{"compound": "xanthiosite (As2Ni3O8)", "method": "r²SCAN+U", "maximum local magnetic moment [Bohr magnetons]": 1.71, "μ_0M [T]": 0.00, "lowest energy among non-FM spin configurations, referenced to FM [meV per magnetic atom]": -8}